Simulation summary

Q: What does scalar-relativistic PBE0 give for a pair of neutral Ta and Hg atoms in vacuum (energies in the center-of-mass system, collision at zero impact parameter, lowest state found) (remark: not checked against measurements)?
A: The distance of closest approach (at 300 eV) is 1.014 Å, the distance of closest approach (at 1000 eV) is 0.775 Å and the distance of closest approach (at 3000 eV) is 0.586 Å.